orthorhombic Sr4O2(SO4)S (C222, orthorhombic) by DFT (r2SCAN) → density ρ 3.68 g/cm3, decomposition energy ΔE_d (compound minus competing phases) 252 meV per atom, cohesive energy 4.87 eV/atom
orthorhombic BaFe2S4 (Fddd, orthorhombic) by UppASD on a fit to orders in HSE06 → Néel temperature T_N adopted in atomistic spin dynamics (ASD) 1006 K, f_max of the magnon dispersion at 300 K 39.5 THz
tetragonal Y3RuSb4 (P4/nmm, tetragonal), spin-restricted by r²SCAN+rVV10 → density ρ 6.82 g/cm3, cohesive energy 4.80 eV/atom, DOS at E_F 0.438 per eV per atom
defect chalcopyrite ZnGa2Se4 (I-4, tetragonal) by hybrid DFT (HSE06) → ΔH_f -0.78 eV/atom